Calculated properties

formula, symmetry, functional, reflectance at 450 nm [%], reflectance at 550 nm [%], reflectance at 633 nm [%], reflectance at 650 nm [%]
Zr3Ru, Cmcm, r²SCAN, 55, 54, 55, 55
PdSnSe, Pca21, r²SCAN, 55, 55, 57, 56
Sc2Pt2Sn, P4/mbm, r²SCAN, 50, 56, 59, 60
CaRh2P2, I4/mmm, r²SCAN, 42, 48, 53, 54
BaScAu2Sb2, P-3m1, r2SCAN+rVV10, 43, 45, 49, 49
Sr3Pt4Ge2, C2/m, r²SCAN, 45, 46, 48, 48
Sc2Ti3Zn2, R3m, r²SCAN, 54, 56, 54, 55
BaCaGa4, Immm, r²SCAN, 41, 32, 49, 50
TiNbB4, Immm, r²SCAN, 47, 51, 59, 60
HfTaMn, Imma, r²SCAN, 58, 59, 59, 59
Ti4Nb4Ru, Fmmm, r²SCAN, 55, 57, 58, 59
Sr2MgPd3Zn4, P-4m2, r²SCAN, 56, 71, 73, 74
Nb4CuC2S, P-6m2, r²SCAN, 51, 52, 54, 55
LiBeB14, Imma, r²SCAN, 21, 15, 15, 16
K8CaSe6, I-42m, r2SCAN+rVV10, 10, 8, 28, 31
Mg2Si, Pnma, r²SCAN, 63, 57, 55, 55
CuNi2Te4, Fd-3m, r²SCAN, 50, 53, 50, 50
LuNiGa, Pnma, r²SCAN, 47, 55, 59, 59
ScIr4B4, P42/nmc, r²SCAN, 53, 51, 50, 51
TiCr2Mn, F-43m, r²SCAN, 49, 52, 58, 59
ZrAg4, I4/m, r²SCAN, 50, 52, 59, 60
CaPt2Si4, Pnma, r²SCAN, 50, 49, 49, 49
Sn4As3P, P4/mmm, r²SCAN, 74, 76, 71, 69
Sr2Pd3AlSi4, P-4m2, r²SCAN, 35, 50, 58, 60
Mg2Ni3Cu, R-3m, r²SCAN, 47, 63, 64, 65
TiMoSn4, I4/mcm, r²SCAN, 48, 48, 51, 51
V2Mo3Al, C2/m, r²SCAN, 56, 58, 59, 60
ZnSnSb2, P-4m2, r2SCAN+rVV10, 46, 40, 39, 39
Au2ZnAl2, Pmmn, r²SCAN, 55, 60, 60, 60
HfZr5N3, Cmmm, r²SCAN, 41, 42, 44, 45
Hf4InN, P2/m, r²SCAN, 47, 51, 53, 53
Mg2HfRh4Sn, P4/mmm, r²SCAN, 48, 52, 52, 52